Computed values

BaSiP2O8 (C2/m), -3% uniaxial strain along [010] by HSE06 -> calculated lowest direct band-gap energy E<sub>dir</sub> 7.334 eV
W2CrS4Se2 (P3m1) by HSE06 -> calculated lowest direct band-gap energy E<sub>dir</sub> 1.192 eV, directionally averaged hole effective mass (harmonic mean) 0.925 m_0
Sr<sub>2</sub>Ca<sub>2</sub>Bi<sub>2</sub>S (I4/mmm, No. 139) by AM05 -> calculated lowest direct band-gap energy E<sub>dir</sub> 0.642 eV
ordered In<sub>0.8</sub>Al<sub>0.2</sub>N (I-4m2, No. 119) by evGW@r²SCAN -> calculated lowest direct band-gap energy E<sub>dir</sub> 0.714 eV